Computed values

Calculations on the etch step (*O)SiF3 + HF(g) + H2O(g) → *OH + H2O(g) + SiF4(g) (HF breaking the last Si-O back bond, with H2O as the proton's relay; once the site has reacted with 2 HF) on amorphous SiO2 with 1.4 free OH per nm² (at the Si that starts bonded to F at 1.56, F at 1.57, F at 1.58 and O at 1.59 Å, whose 1.59 Å bond breaks, 1.45 nm² cell) with HSE06-D3(BJ)//r2SCAN+rVV10 (remark: not checked against measurements; one patch of a glass that a learned potential made; one site of one small amorphous model; the surface is metastable, as it has a lower form) yield a co-adsorption energy of both molecules before reaction (negative if bound) of -1.90 eV.